DFT results

compound  case  functional  remark  intrinsic activation energy (relative to the adsorbed reactant) [eV]  ΔETS (relative to the separated reactants) [eV]  activation barrier in the reverse direction [eV]  maximum energy climb along the reaction path, from any state to a later one [eV]
amorphous SiO2 with 1.4 free OH groups per square nanometre  ligand transfer O* + BF3 → O-BF2* + F*, which hands F to a top Si atom (originally bonded to 4 O), 1.45 nm² cell  ωB97M-V//r²SCAN+rVV10  not checked against measurements; one patch of a glass that a learned potential made; the site is in a strained three-membered ring; the surface is metastable, as it has a lower form  0.32  -0.20  1.71  0.32